TiSi2 (Fddd), interstitial Ti, with a the shortest axis and c the longest
functional: GGA-PBEsol
remark: not checked against measurements
effective formation energy at 300 °C and exact stoichiometry: 4.09 eV

osmium monosilicide (OsSi) (Pm3̄m), Os on Si's site paired with one Si vacancy
functional: GGA-PBEsol
remark: the same calculation in r2SCAN missed its lab check on diffusion in compounds; uses lower magnetic states in which it wasn't relaxed
effective formation energy at 300 °C and exact stoichiometry: 4.86 eV

Nb adatom on the C40 NbSi₂(101̄0) slab terminated by a layer of Si atoms, as-cleaved surface cell kept, top atoms shifted to the lowest minimum found
functional: GGA-PBEsol
remark: not checked against measurements; its lowest form is Nb on Si's site plus Si adatom
effective formation energy for the stoichiometric composition of the bulk at 300 °C, relative to that bulk: 1.34 eV

Al vacancy on Al/Cu-terminated D513 Cu2Al3(11-20), unreconstructed
functional: RPBE
remark: not checked against measurements; this ideal face wouldn't be stable in equilibrium
effective formation energy for the stoichiometric composition of the bulk at 300 °C, relative to that bulk: 0.57 eV

silicon vacancy defect on the (110) surface (Si termination) of B20-structured RhSi, most stable termination, unreconstructed
functional: r²SCAN
remark: not checked against measurements
effective formation energy for the stoichiometric composition of the bulk at 300 °C, relative to that bulk: 0.65 eV

adatom of aluminum on the C2/m CuAl(201̄) surface with a top layer of both aluminum and copper, ideal cut, cell with β = 125°
functional: GGA-PBEsol
remark: not checked against measurements; another, rearranged cut of this plane is lower; this ideal face wouldn't be stable in equilibrium
effective formation energy for the stoichiometric composition of the bulk at 300 °C, relative to that bulk: -0.25 eV

the Sc vacancy on Al-terminated L12 Al3Sc(110), ideal cut, lowest-energy termination
functional: GGA-PBEsol
remark: not checked against measurements
effective formation energy for the stoichiometric composition of the bulk at 300 °C, relative to that bulk: 1.15 eV

IrSi (Pnma), Si vacancy
functional: r²SCAN
remark: this method missed its lab check on diffusion in compounds; the perfect crystal would probably distort at 0 K; the crystal distorts easily, so it may depend on the cell; may not be converged with the cell's size
effective formation energy at 300 °C and exact stoichiometry: 1.94 eV

OsAl intermetallic (Pm3̄m), Al-site vacancy
functional: GGA-PBEsol
remark: the same calculation in r2SCAN missed its lab check on diffusion in compounds; its lowest form is Os vacancy plus Os on Al's site
effective formation energy at 300 °C and exact stoichiometry: 2.16 eV

vacancy left by removing one Hf atom from the Hf/Si-terminated (211) surface of CuAl₂-type Hf₂Si, most stable termination, unreconstructed
functional: RPBE
remark: not checked against measurements; its lowest form is Si vacancy plus Si on Hf's site; this ideal face wouldn't be stable in equilibrium
effective formation energy for the stoichiometric composition of the bulk at 300 °C, relative to that bulk: 0.55 eV

Y vacancy on Al/Y-terminated D019 Al3Y(0001), unreconstructed
functional: r²SCAN
remark: not checked against measurements; its lowest form is Al vacancy plus Al on Y's site; this ideal face wouldn't be stable in equilibrium
effective formation energy for the stoichiometric composition of the bulk at 300 °C, relative to that bulk: 0.75 eV

Ti vacancy on the Si-terminated (100) surface of FeB-type TiSi, most stable termination, unreconstructed
functional: RPBE
remark: not checked against measurements; its lowest form is Si vacancy plus Ti vacancy plus Si adatom; a lower form of the defect may exist; uses lower magnetic states in which it wasn't relaxed; this ideal face wouldn't be stable in equilibrium
effective formation energy for the stoichiometric composition of the bulk at 300 °C, relative to that bulk: 0.91 eV